compound, space group, system, method, remark, result
CoBa₂I₆, C2/m, -, r2SCAN, doubtful, electron effective mass 5.03 m_e
Mg₂SnS₃O, Cm, -, r2SCAN, -, mean atomic volume 21.5 A^3/atom
Co₂Al₂Ge, P3̄m1, -, SCAN, -, mean atomic volume 13.0 A^3/atom
PbCd₃Se₂Te₂, Cm, -, rev-vdW-DF2, -, E_f -0.41 eV/atom
ordered Cd₀.₅Zn₀.₅Te, P4̄m2, -, HISS, -, calculated smallest valence-to-conduction band gap at the same k-point 2.146 eV
NbMo₂Si₆, C222, "+2% equibiaxial strain in (001), other strain components zero", r2SCAN, -, density of electronic states g(E) within roughly 0.2 eV on either side of the Fermi level 0.275 states/eV per atom; strain-induced change in total energy 15.65 meV per atom; avg. in-plane stress (+ = tension) 8.632 GPa
ZrRhPdAu, Pmmm, +1.6% uniaxial strain along [010], PET-MAD-S 1.6 (machine-learned potential), -, mean atomic volume 16.4 A^3/atom
LaLi5F8, I-4m2, -, PBEsol, -, lowest ω_opt(Γ) (< 0 if imaginary) -44.58 cm-1